Q: What does r²SCAN+rVV10 give for AgScZrSe4 (space group Imma)?
A: The formation energy relative to the convex hull is 6 meV atom⁻¹, the cohesion energy is 4.85 eV atom⁻¹ and the D_calc is 5.33 g/cm^3.